Calculated properties

LiRuBi2O6 (space group P21/c), neutral Bi-on-Li antisite, 40-atom cell
functional: r2SCAN+D3(BJ)-ATM
remark: not the ground state
total spin magnetic moment of the cell: 10 Bohr magnetons
maximum site-projected spin moment: 1.612 Bohr magnetons